(2H)_O in low-density a-InGaZnO₄ (density 5.53 g/cm³) by HISS (remark: a learned potential made the glass; not checked against measurements) -> SD of the (+2/0) CTL over sites 0.16 eV, SD of the (+2/0) CTL over sites, with any downhill hop taken in both charge states 0.16 eV